Calculated properties

Task: estimate the HSE06 + spin-orbit coupling result for holes in tetragonal ZrHf3O8 (I-42m).
Answer: thermopower at 600 K for a doping level of 1e+18 cm⁻³ 856 uV/K, thermopower at 600 K for a doping level of 1e+19 cm⁻³ 658 uV/K, thermopower at 600 K for a doping level of 1e+20 cm⁻³ 460 uV/K and thermopower at 600 K for a doping level of 1e+21 cm⁻³ 266 uV/K

Q: What does HSE06 + spin-orbit coupling give for holes in orthorhombic CdTlCl3 (Pnma)?
A: The thermopower at 600 K for a doping level of 1e+18 cm⁻³ is 651 uV/K, the thermopower at 600 K for a doping level of 1e+19 cm⁻³ is 453 uV/K, the thermopower at 600 K for a doping level of 1e+20 cm⁻³ is 255 uV/K and the thermopower at 600 K for a doping level of 1e+21 cm⁻³ is 71 uV/K.